DFT results

DFT (r2SCAN) run on W at the Σ13 (431)[-111] symmetric tilt grain boundary in bcc Mo, substituting on the most compressed Mo site, one solute atom per 1.01 nm² (remark: this method missed its lab check) finished: energy change on moving the solute from a substitutional site in bulk Mo to the segregation site = 0.11 eV